DFT results

When Co2Ni [Cm] (+3% uniaxial strain along [001]) is calculated with r²SCAN, the total magnetic moment per atom is 1.45 Bohr magnetons per atom.